DFT results

LAK with a full core hole on r2SCAN geometries gives an O atom (neighbours Ga at 1.82 Å (which has 4 O), In at 2.08 Å (6 O), In at 2.14 Å (6 O)) in amorphous In-Ga-Zn-O (In:Ga:Zn = 3:2:1) (melt-quench model no. 1, without defects, 1 eV smearing, energy calibration from the experimental ZnO peak position) (remark: not checked against measurements; a learned potential made the glass) an O K-edge XANES peak height (absolute cross section, peak 1 of 4) of 0.87 Mb, an O K-edge absorption cross section at the 2nd of 4 peaks of 0.75 Mb, a σ_peak (O K-edge XAS, peak 3 of 4) of 0.75 Mb and an O K-edge XAS peak cross-section (peak 4 of 4) of 0.34 Mb.
r2SCAN with a full core hole predicts that an O atom (neighbours Ga at 1.88 Å (which has 5 O), Zn at 2.02 Å (5 O), In at 2.21 Å (6 O), In at 2.38 Å (4 O); 3.44 Å from the defect) at an O vacancy (charge 0; the missing O was bonded to 1 In, 1 Ga and 2 Zn; nearest metals Zn at 1.7 Å, In at 1.7 Å, Ga at 2.0 Å, Zn at 2.4 Å and Zn at 3.5 Å) in amorphous In-Ga-Zn-O (In:Ga:Zn = 2:1:3) (spectral broadening 1 eV, measured ZnO peak used as the energy calibration standard) (remark: not checked against measurements; a learned potential made the glass; it may ionize in a larger cell; includes a lasting rearrangement of the glass) has an O K-edge XANES peak height (absolute cross section, peak 1 of 3) of 1.17 Mb, an O K-edge absorption cross section at the 2nd of 3 peaks of 0.95 Mb and a σ_peak (O K-edge XAS, peak 3 of 3) of 0.38 Mb.
LAK with a full core hole on r2SCAN geometries predicts that an O atom (neighbours Zn at 1.91 Å (which has 4 O), Zn at 1.92 Å (4 O), Zn at 2.06 Å (4 O), Zn at 2.08 Å (5 O)) in amorphous oxide of Ga and Zn in the atomic ratio 1:5 (melt-quench model no. 5, without defects, 1 eV smearing, energy calibration from the experimental ZnO peak position) (remark: not checked against measurements; a learned potential made the glass) has an O K-edge XANES peak height (absolute cross section, peak 1 of 2) of 0.94 Mb and an O K-edge absorption cross section at the 2nd of 2 peaks of 0.79 Mb.
LAK with a full core hole on r2SCAN geometries predicts that an O atom (neighbours Ga at 1.91 Å (which has 6 O), In at 2.09 Å (5 O), In at 2.23 Å (6 O)) in amorphous oxide of In and Ga in the atomic ratio 1:2 (melt-quench model no. 7, without defects, 1 eV smearing, energy calibration from the experimental ZnO peak position) (remark: not checked against measurements; a learned potential made the glass) has an O K-edge XANES peak height (absolute cross section, peak 1 of 3) of 0.90 Mb, an O K-edge absorption cross section at the 2nd of 3 peaks of 0.65 Mb and a σ_peak (O K-edge XAS, peak 3 of 3) of 0.47 Mb.